r²SCAN+rVV10 run on Ga₂BaSe₄ in Cccm finished: me* = 0.38 mₑ